First-principles data

bare W(110), reaction [C5H7O2]* + MoF6 → F* + [C5H7O2]MoF5* at a full inhibitor layer of acetylacetone (enol) (bound by Hacac → C5H7O2* + ½ H2; 2.7 per nm²), 1.48 nm² cell by r2SCAN+rVV10 (remark: not checked against measurements; from a constrained structure, not a true saddle; its electronic state is in doubt) → ETS relative to the separated reactants -0.52 eV
amorphous In-Ga oxide (In:Ga = 2:1), O atom (bonded to 4 In; to 5 In without the defect; 2.92 Å from the defect) at interstitial H (charge -1; as a hydroxyl; nearest metals In at 2.4 Å, In at 2.6 Å, In at 2.7 Å, In at 2.8 Å and Ga at 3.1 Å) by r²SCAN (remark: not checked against measurements; a learned potential made the glass; metals trap two of the electrons, and in HSE06 such forms are almost never as stable as charge +1; without the cell's charged background, about 0.2 eV higher per unit of positive charge; with the core hole its sign may differ) → O 1s XPS binding energy shift (initial-state approximation) referenced to the mean of all O sites in the defect-free film -0.04 eV, ΔEB(O 1s, initial state) with respect to the same site in the defect-free cell -0.02 eV
Al0.83Sc0.17N in the NaCl (B1) structure containing 12.5% lutetium on the metal sites, zero stress, one Al34Sc8Lu6N48 special quasirandom structure (SQS) by r²SCAN (remark: the same calculation in r2SCAN+rVV10 missed its lab check) → energy relative to the wurtzite phase 240.0 meV per formula unit
dissociative ionization of gaseous TaOF into TaF + O⁺ + 2 e⁻ by electron impact by CCSD(T)//ωB97X-D3(BJ) (remark: not checked against measurements; spin-contaminated) → thermochemical threshold Eth(0 K) 21.33 eV
a Ga dangling bond (backed by two As and one O) with added H near the interface of Al2O3 on Ga-terminated GaAs(001), 0.5 Å into the GaAs from interface 2, the lower cation-terminated (001) face of GaAs against Al2O3 by HSE (remark: one site in one model; a lower structure may be missing; not checked against measurements) → final-minus-initial energy of the passivation reaction, exchanging atoms with molecular H2, at EF = Ev + Eg/2 of GaAs -0.72 eV
an O vacancy near the interface of amorphous HfO2 on amorphous InGaZnO4, 0.7 Å into the amorphous HfO2 from interface 2, total charge +1, reaction: H in the O vacancy → the vacancy + H on a nearby anion by r2SCAN + transition-state theory with a kT/h prefactor (remark: one path at one site in one model; not checked against measurements) → log10 kf (kf in s⁻¹, ZPE-corrected) at 125 °C -10.8, log10 kf (kf in s⁻¹, ZPE-corrected) at 400 °C -0.9, decadic logarithm of the ZPVE-corrected rate constant of the reverse reaction in s⁻¹ at 125 °C 9.5, decadic logarithm of the ZPVE-corrected rate constant of the reverse reaction in s⁻¹ at 400 °C 11.1
Cl2 adsorbed on hydroxylated m-ZrO2(-111), 4.5 bridging OH nm⁻², 0.75 intact molecules per nm² by RPBE-D3//r2SCAN+rVV10 (remark: not checked against measurements; at best metastable, as a reacted form is lower in r2SCAN+rVV10; a bond of the surface opens) → adsorption energy, defined as E(adsorbate/surface) − E(surface) − E(free adsorbate) -0.65 eV
N at an interstitial site of the Σ5 (310)[001] symmetrical tilt boundary in CsCl-structured NiAl, ground-state solute position, one solute per 0.78 nm² of boundary by r²SCAN → distance from the N solute to the nearest Al atom 1.80 Å, distance from the N solute to the nearest Ni atom 2.03 Å, net Bader charge of the N solute -2.16 e, Voronoi atomic volume of segregated N 9.5 Å3